With r2SCAN+U, we obtain for Fe9 O14 [P2_1/c, no. 14] (element: O, face: (1 0 0)) a surface oxygen vacancy formation energy of 1.83 eV.
Calculations on K1 Mg1 Na1 Se4 Sn1 [P422, no. 89] with hybrid DFT (HSE06) yield a calculated minimum direct energy gap of 2.26 eV.
With HSEsol, we obtain for Ag1 B1 Hg23 Mg7 S32 [Cm, no. 8] a formation energy per atom of -0.54 eV atom⁻¹.
Calculations on Ge3 O8 Ti1 [P3_121, no. 152] with hybrid DFT (HSE06) yield a calculated minimum direct energy gap of 5.92 eV, a bandgap calculated with spin–orbit coupling (SOC) of 5.90 eV, a volumetric mass density of 3.58 g/cm^3 and a ΔE vs. competing phases of 30 meV atom⁻¹.